Simulation summary

monolayer SnS2 on Tl(0001); r2SCAN+rVV10 with HSE06 band edges (remark: this method failed a lab check: a barrier's change between two contacts, against spectra); n-type barrier height: 0.158 eV; p-type barrier height: 2.31 eV
cobalt disilicide (110) (Fm-3m)/AlGaN2(010) (Pmc21) [wurtzite (10-10)] interface, fit 4; r2SCAN+rVV10 with HSE06 band edges (remark: this method failed a lab check: a barrier's change between two metals on one substrate); n-type barrier height: 1.82 eV; p-type barrier height: 2.57 eV
manganese antimonide (10-10) (P63/mmc)/zinc silicon arsenide (101) (I-42d) interface; r2SCAN+rVV10 with HSE06 band edges (remark: this method failed a lab check: a barrier's change between two metals on one substrate); n-type barrier height: 0.967 eV; p-type barrier height: 0.727 eV
tungsten(111) (Im-3m)/tungsten diselenide (0001) (P63/mmc) interface; r2SCAN+rVV10 with HSE06 band edges (remark: this method failed a lab check: a barrier's change between two metals on one substrate); n-type barrier height: 0.612 eV; p-type barrier height: 0.803 eV
cobalt monosilicide (100) (P213)/silver aluminum selenide (101) (I-42d) interface; r2SCAN+rVV10 with HSE06 band edges (remark: this method failed a lab check: a barrier's change between two metals on one substrate); n-type barrier height: 1.02 eV; p-type barrier height: 1.30 eV
gallium nitride covered by amorphous Al0.8B0.2O0.33N0.78; r2SCAN with hybrid band edges (remark: a learned potential made the glass; this method failed a lab check: barrier for electrons); conduction band offset (CBO, barrier for electrons): 1.59 eV
germanium(111)/CaGe interface; r2SCAN with HSE06 band edges; n-type barrier height: 0.621 eV; p-type barrier height: 0.0316 eV
1L-MoS2/cobalt(0001); r2SCAN+rVV10 with HSE06 band edges (remark: this method failed a lab check: a barrier's change between two contacts, against spectra); n-type barrier height: 0.696 eV; p-type barrier height: 1.38 eV